| compound | space group | case | theory | remark | result |
|---|---|---|---|---|---|
| TiC | Fm-3m | Cu on C's site | r²SCAN | not checked against measurements | defect formation energy of dissolved Cu, carbon chemical potential from diamond, Cu from its bulk 3.47 eV |
| a-SiCN:H with 21 at.% H (modeled as Si46N32C26H28) | - | one NH3 molecule, most favorable site in one cell, center to nearest glass atom 0.4 Å before insertion, shortest contact after insertion 1.86 Å for N–Si | r2SCAN+rVV10 | not checked against measurements; the glass is a bond-switching model; bonds of the glass change; for the intact gas, which may also react with the glass; counted from a lower form of the glass | E_sol (vs. free gas, < 0 if bound) -1.81 eV; E_sol(with ZPE) − E_sol(without ZPE) 0.15 eV |
| orthorhombic TiSi2 (titanium disilicide) | Fddd | F interstitial, most stable site with zero-point energy, F next to 2 Si and 1 Ti, F taken from F2 gas | r²SCAN | not checked against measurements | dissolution energy including zero-point vibrational energy -0.15 eV |
| TiSi2O6 glass | - | one H2 molecule, most favorable site in one cell, center to nearest glass atom 2.84 Å before insertion, shortest contact after insertion 2.82 Å for H–O | rev-vdW-DF2 on r2SCAN+rVV10 geometries | not checked against measurements; a learned potential made the glass; bonds of the glass change; counted from a lower form of the glass | E_sol (vs. free gas, < 0 if bound) -0.14 eV |
| a-SiOₓ, x = 1.75, with a single Na interstitial | - | q = +1, E_F = E_g/2 above the VBM, average of the lowest-energy sites of all cells | HSE06 on r2SCAN geometries | not checked against measurements; the glass is a bond-switching model | solution energy referenced to the isolated Na atom -2.03 eV |
| Co_i in amorphous CaMgSi2O6 | - | q = +2, E_F = E_g/2 above the VBM, average of the lowest-energy sites of all cells | r2SCAN+rVV10 on r2SCAN geometries | not checked against measurements; a learned potential made the glass | solution energy referenced to bulk Co 0.93 eV; solution energy referenced to the isolated Co atom -3.97 eV |
| In_i in amorphous Si3N4 | - | q = +2, E_F = E_g/2 above the VBM, average of the lowest-energy sites of all cells | r²SCAN | not checked against measurements; a learned potential made the glass; the guest binds to a flaw of the glass in some cells; the glass settled further in some cells | solution energy referenced to bulk In 2.75 eV; solution energy referenced to the isolated In atom 0.35 eV |
| cubic WN (tungsten mononitride) | Pm-3m | N-site Zn, chemical potentials bounded by the elemental phases or spontaneous vacancy formation, competing compounds not considered | RPBE on r2SCAN geometries | not checked against measurements | solution energy of Zn under W-rich conditions, relative to bulk Zn 2.51 eV; solution energy of Zn under N-rich conditions, relative to bulk Zn 2.99 eV |